{"compound": "zinc-blende GaAs", "space_group": "F-43m", "system": "Zn on Ga's site next to interstitial Li, charge 0, C2v symmetry, local vibrational mode: the highest of 3", "method": "r²SCAN", "harmonic frequency shift on replacing the defect's ⁷Li with ⁶Li [cm-1]": 28.6}